| Crystal | Space group | Case | observed | Functional | Remark | Result |
|---|---|---|---|---|---|---|
| ordered Al0.8In0.2P0.6Sb0.4 | Imm2, orthorhombic | - | - | r2SCAN | doubtful | mean electron effective mass 0.37 electron masses |
| Zr2TiZn3 | P4/mmm | (101) surface, 12.2 Å film | - | PBEsol | - | surface energy 2.09 J/m² |
| (100) SrAu4ZnIn surface | I-4m2, tetragonal | 10.6 Å film | - | HISS | - | work function 4.54 eV |
| ZnIn8 | I4/mmm, tetragonal | - | - | PBEsol | - | volume 24.1 Å³ per atom |
| (100) ordered Cd0.8Hg0.2S0.8Te0.2 surface | Imm2, orthorhombic | 6.4 Å film | - | r2SCAN+rVV10 | - | electron affinity 4.19 eV |
| chalcopyrite AgAlS2 | I-42d | - | - | rSCAN | - | formation energy -0.94 eV per atom |
| (001) CsAlTe2 surface | C2/c, monoclinic | 11.9 Å film | - | r2SCAN | - | calculated smallest direct gap 2.675 eV |
| Cs2ThI6 | - | (111) film, about 14 Å thick (on the ordered crystal's own axes), with Cl for the outermost I | - | HSE12 | - | electron affinity 1.62 eV |
| (110) ZrIrNiAl surface | F-43m, cubic | 6.6 Å film | - | PBEsol | - | density of states within about 0.2 eV of the Fermi level 0.582 states/eV per atom |
| LaScNi4 | F-43m, cubic | Hf(Sc), 1 in 4 | - | r2SCAN+rVV10 | - | substitution energy 0.52 eV |
| BaCoSeSO8 | Cm, monoclinic | - | - | PBEsol | - | largest spin moment on one atom 2.563 μB |
| chalcopyrite AgInS2 | - | - | band gap = 1.87 eV (tetragonal chalcopyrite) | DD-RSH-CAM | - | calculated widest gap near the Fermi level 1.858 eV; calculated gap between filled and empty levels 1.858 eV |
| FrNa2AsS4 | I-42m | (100) surface, 10.8 Å film | - | PET-MAD-S 1.6 (machine-learned potential) | - | surface energy 0.26 J/m² |
| W3Si5C8 | Pm, monoclinic | P(C) (site 7 of 8), 1 in 16 | - | r2SCAN | - | density of states within about 0.4 eV of the Fermi level 0.311 states/eV per atom |
| ordered Hf0.5Zr0.5S1.5Te0.5 | P-3m1, trigonal | neutral S(Hf), 36-atom cell | - | r2SCAN+D3(BJ) | - | mean outward shift of the defect site's first shell of neighbours -0.034 Å; largest shift of a host atom 0.226 Å |
| (100) ZrAu2Al2 surface | P4/nmm, tetragonal | 8.1 Å film | - | PBEsol | - | work function 4.51 eV |